Computed values

Formula; System; Theory; Remark; Quadrupole coupling C_Q of ¹⁷O [MHz]
low-density non-crystalline InGaZnO₄ (mass density 5.53 g/cm³); "O atom (bonded to 1 In, 1 Ga and 1 Zn; 3.67 Å from the defect) at interstitial H (charge -1; as H on metal; nearest metals Zn at 1.7 Å, In at 1.9 Å, Zn at 2.9 Å, In at 2.9 Å and In at 3.4 Å)"; HSE06 on r2SCAN geometries; "such values missed their lab check; a learned potential made the glass; usually not the lowest form at this charge"; 4.20